Simulation summary

Formula & Symmetry & System & Functional & Remark & Result \\
\hline
Cd4S3Se & P3m1, no. 156 & substitutional gold on the cadmium site (site 4 of 4), 25% Au & HSE06+D3(BJ) & doubtful & cell spin magnetic moment 0.125 Bohr magnetons; maximum local spin moment 0.051 Bohr magnetons \\
CSiO4 & I4_1md, no. 109 & substitutional arsenic on the oxygen site (1-fold site), 1 in 16 & revTPSS & - & cell spin magnetic moment 1 Bohr magnetons; maximum local spin moment 0.274 Bohr magnetons \\
full-Heusler AlFe2Ta & Fm-3m, no. 225 & substitutional gold on the iron site, 1 in 16 & revTPSS & doubtful: the moment doesn't fit the electron count, so bands are partly filled on this k-mesh & cell spin magnetic moment 2.087 Bohr magnetons; maximum local spin moment 0.753 Bohr magnetons \\
GaSe & - & neutral Ga vacancy in a sheet, 36-atom cell & GGA-PBE & doubtful & cell spin magnetic moment 0.459 Bohr magnetons; maximum local spin moment 0.009 Bohr magnetons \\
TlCl & Fm-3m, no. 225 & neutral chlorine vacancy, 32-atom cell & DFT-LDA & doubtful & cell spin magnetic moment 0.481 Bohr magnetons; maximum local spin moment 0.089 Bohr magnetons \\
C & Fd-3m & neutral H interstitial, 54-atom cell & PW91 & doubtful & cell spin magnetic moment 0.481 Bohr magnetons; maximum local spin moment 0.134 Bohr magnetons \\
inverse spinel TiMg2O4 & Imma, no. 74 & substitutional silver on the magnesium site (4-fold site), 1 in 8 & PBEsol+U & doubtful & cell spin magnetic moment 0.319 Bohr magnetons; maximum local spin moment 0.119 Bohr magnetons \\
zinc-blende AlP & - & neutral aluminum vacancy, 54-atom cell & r²SCAN & doubtful: the moment doesn't fit the electron count, so bands are partly filled on this k-mesh & cell spin magnetic moment 1.25 Bohr magnetons; maximum local spin moment 0.142 Bohr magnetons \\
rock-salt CeAs & - & neutral cerium vacancy, 32-atom cell & GGA-PBEsol & doubtful & cell spin magnetic moment 7.872 Bohr magnetons \\
Cs2Na2TeS & P4mm & neutral Cs vacancy (14-fold site), 24-atom cell & GGA-PBE & - & cell spin magnetic moment 0.975 Bohr magnetons; maximum local spin moment 0.078 Bohr magnetons \\
tetragonal scheelite KO4I & - & substitutional selenium on the iodine site, 1 in 4 & r²SCAN & - & cell spin magnetic moment 1 Bohr magnetons; maximum local spin moment 0.214 Bohr magnetons \\
PtZr3S8 & R-3m, no. 166 & neutral interstitial oxygen atom, 24-atom cell & GGA-PBE & - & cell spin magnetic moment 1.926 Bohr magnetons \\
rhombohedral Al4C3 & R-3m, no. 166 & neutral aluminum vacancy (site 1 of 2), 28-atom cell & GGA-PBEsol & doubtful: the moment doesn't fit the electron count, so bands are partly filled on this k-mesh & cell spin magnetic moment 0.719 Bohr magnetons; maximum local spin moment 0.063 Bohr magnetons \\
ZnMgO2 & P3m1, no. 156 & substitutional copper on the zinc site (site 1 of 2), 1 in 8 & GGA-PBEsol & - & cell spin magnetic moment 0.999 Bohr magnetons; maximum local spin moment 0.567 Bohr magnetons \\
Al3Ga2P5 & Cm, no. 8 & neutral phosphorus vacancy (site 1 of 5), 30-atom cell & r²SCAN & doubtful & cell spin magnetic moment 0.333 Bohr magnetons; maximum local spin moment 0.055 Bohr magnetons \\
CdCu2SiSe4 & I-4, no. 82 & substitutional manganese on the copper site (site 2 of 2), 25% Mn & GGA-PBE & - & cell spin magnetic moment 4.088 Bohr magnetons; maximum local spin moment 3.660 Bohr magnetons \\
AlGaAs2 & P3m1, no. 156 & neutral arsenic vacancy (site 4 of 6), 48-atom cell & GGA-PBE & doubtful: the moment doesn't fit the electron count, so bands are partly filled on this k-mesh & cell spin magnetic moment 0.778 Bohr magnetons; maximum local spin moment 0.043 Bohr magnetons \\
InSc4N5 & Immm, no. 71 & neutral nitrogen interstitial, 30-atom cell & GGA-PBEsol & - & cell spin magnetic moment 1 Bohr magnetons; maximum local spin moment 0.264 Bohr magnetons \\
AlLaO3 & Imma, no. 74 & substitutional zinc on the aluminum site, 1 in 8 & r²SCAN & - & cell spin magnetic moment 1 Bohr magnetons; maximum local spin moment 0.127 Bohr magnetons \\
MoSTe & P-3m1, no. 164 & substitutional rhenium on the molybdenum site (next to 6 Te), 8.33% Re & PBE+D3(BJ) & doubtful & cell spin magnetic moment 0.079 Bohr magnetons; maximum local spin moment 0.018 Bohr magnetons \\
MoWS2Se2 & P3m1 & neutral Mo vacancy (next to 3 S and 3 Se), 36-atom cell & PBE+D3(BJ) & doubtful & cell spin magnetic moment 0.235 Bohr magnetons; maximum local spin moment 0.083 Bohr magnetons \\
2H-CuInO2 & P63/mmc & Pb substituting for In, 1 in 8 & r²SCAN & doubtful & cell spin magnetic moment 0.125 Bohr magnetons; maximum local spin moment 0.024 Bohr magnetons \\
La2Si3O9 & P6_3/m, no. 176 & substitutional gallium on the silicon site, 1 in 6 & r²SCAN & - & cell spin magnetic moment 1 Bohr magnetons; maximum local spin moment 0.121 Bohr magnetons \\
LiF & I4/mmm, no. 139 & neutral lithium vacancy, under +0.5% of biaxial strain in the (001) plane, 32-atom cell & WC & - & cell spin magnetic moment 0.999 Bohr magnetons; maximum local spin moment 0.066 Bohr magnetons \\
MoWO6 & P2_1/m, no. 11 & substitutional nitrogen on the oxygen site (site 6 of 6), 8.33% N & DFT-LDA & - & cell spin magnetic moment 1 Bohr magnetons; maximum local spin moment 0.292 Bohr magnetons \\
Ge3Si3N8 & R3 & neutral Si vacancy, 28-atom cell & r²SCAN & - & cell spin magnetic moment 4 Bohr magnetons; maximum local spin moment 0.557 Bohr magnetons \\
AlGaPAs & R3m, no. 160 & substitutional silicon on the gallium site, 1 in 7 & DFT-LDA & doubtful & cell spin magnetic moment 0.000 Bohr magnetons; maximum local spin moment 0.000 Bohr magnetons \\
β-Mg2Si & - & neutral magnesium vacancy, 24-atom cell & GGA-PBEsol & - & cell spin magnetic moment 0.000 Bohr magnetons; maximum local spin moment 0.000 Bohr magnetons \\
Ga4ScYN6 & Cm, no. 8 & substitutional zinc on the gallium site (site 2 of 2), 25% Zn & r²SCAN & - & cell spin magnetic moment 1 Bohr magnetons; maximum local spin moment 0.236 Bohr magnetons \\
AlIn2Sb3 & Cm, no. 8 & substitutional titanium on the indium site (site 4 of 4), 8.33% Ti & GGA-PBEsol & - & cell spin magnetic moment 0.999 Bohr magnetons; maximum local spin moment 0.815 Bohr magnetons \\
VNbO5 & Cm, no. 8 & substitutional hafnium on the niobium site, 1 in 4 & r2SCAN+rVV10 & - & cell spin magnetic moment 1 Bohr magnetons; maximum local spin moment 0.723 Bohr magnetons \\
zinc-blende InSb & F-43m & Cd substituting for In, 1 in 16 & mBJ & doubtful & cell spin magnetic moment 0.170 Bohr magnetons; maximum local spin moment 0.009 Bohr magnetons \\